compound	space group	case	functional	calculated lowest direct bandgap [eV]
Mg3HgSTe3	Pmm2	+1% uniaxial strain along [100], other dimensions held	vdW-DF2	1.288
Ba2O6SnTi	P4/mmm	-	HSEsol	3.446